Compound  Symmetry  Case  Theory  Result
Cd2In3GaO8  R-3m, rhombohedral  +1.6% biaxial strain parallel to (0001)  DFT-PBE  energy difference ΔE with respect to the unstrained lattice 4.454 meV atom⁻¹; mean in-plane stress (negative in compression) 3.714 GPa
Mg4SiGe  P4/mmm, tetragonal  uniaxial [100] strain of +3%  PET-MAD-S 1.6+D3(BJ) (machine-learned potential)  volume 21.3 Å3/atom
In3Ag5O4  C2/m  at 3 GPa  DFT (LDA)  volume 17.2 Å3/atom
MgZn5O6  Cm, monoclinic  uniaxial [001] strain of +1.2%  DFT-PBE  longest O–X distance (X = first-shell neighbor) 2.020 angstrom; average transverse strain -0.431 %